crystal; symmetry; measured; method; result
Ti₂SiAs₃; P4̄m2, tetragonal; -; r2SCAN; "shear elastic modulus 73 GPa; modulus of elasticity 184 GPa"
K₃NaSn₃Se₈; P4/nbm, tetragonal; K3NaSn3Se8 (tetragonal): band gap = 2.2 eV; HSE06; "calculated smallest direct gap 2.40 eV; bandgap calculated with spin–orbit coupling (SOC) 2.29 eV"